First-principles data

formula  space group  method  result
orthorhombic LaPoI  #59  r2SCAN+rVV10  per-atom electron population of the occupied La(5d) states 1.8; per-atom electron population of the occupied La(4f) states 0.2; La 4f-band center vs. VBM (occupied states) -0.86 eV; per-atom electron population of the occupied Po(6p) states 4.5; Po 6p-band center vs. VBM (occupied states) -1.17 eV; per-atom electron population of the occupied I(5p) states 5.3
triclinic C$_{14}$H$_{20}$CoN$_{18}$S$_{2}$  #2  r2SCAN+rVV10  per-atom electron population of the occupied Co(3d) states 7.2; Co 3d-band center vs. VBM (occupied states) -2.01 eV; per-atom electron population of the occupied C(2p) states 2.6; C 2p-band center vs. VBM (occupied states) -5.97 eV; per-atom electron population of the occupied N(2p) states 2.9; N 2p-band center vs. VBM (occupied states) -5.13 eV